First-principles data

Calculations on CH2OH/Mo(110) with 2.3 acac nm⁻² preadsorbed (1.75 nm² cell, acac: acetylacetonate) with RPBE//rev-vdW-DF2 (remark: the same calculation in rev-vdW-DF2 missed its lab check on clean surfaces; the layer has a lower arrangement that the search missed) yield a formation energy w.r.t. CH4(g) + H2O(g) + H2(g) of 1.99 eV.
Calculations on a B atom (in B2H6; bonded to 3 H, and to N of the surface) of reacted B2H6 (rearranged) on bare AlN(10-10) (coverage 1.08 per nm²) with PBEsol ΔSCF on r2SCAN+rVV10 geometries (remark: not checked against measurements; other products may be lower) yield a B 1s core-level shift with respect to B bound to 4 H and another B in gaseous B2H6 of -1.94 eV.